| compound | symmetry | case | theory | remark | result |
|---|---|---|---|---|---|
| cubic SrTiO₃ | - | (001)-plane biaxial strain: +2.4%, cell clamped out of plane | rigid-ion Morse (force field) | - | energy relative to the unstrained cell 15.18 meV/atom; mean in-plane stress, positive in tension 7.859 GPa |
| rhombohedral CdZn₂In₂O₆ | #160 | -1.6% isotropic strain within the (112̄0) plane | PBEsol | - | volume 13.3 Å³ per atom |
| orthorhombic IrPdSi₂ | #31 | -3% isotropic strain within the (001) plane | r2SCAN | - | calculated band gap 0.00 eV |
| hexagonal Ag₂Bi | #191 | - | PBEsol | without LO-TO splitting | top optical phonon 134 cm⁻¹ |
| ordered In₀.₅Ga₀.₅S | - | 2D slab | PBE | - | lattice constant a 3.769 Å; mean distance to the nearest neighbour 2.463 Å; height between the outermost atoms 4.947 Å; shortest distance from S to its first shell of neighbours 2.413 Å; longest distance from S to its first shell of neighbours 2.513 Å |
| monoclinic In₄ISe₂S | #8 | - | PBEsol | - | density of states within about 0.2 eV of the Fermi level 0.474 states/eV per atom |
| orthorhombic Ba₂In₂O₅ | #46 | - | r2SCAN | - | energy of formation -2.35 eV per atom |
| hexagonal ordered Ta₀.₂Nb₀.₈N | #187 | +1.5% isotropic strain within the (0001) plane | revTPSS | - | density of states within about 0.2 eV of the Fermi level 0.101 states/eV per atom |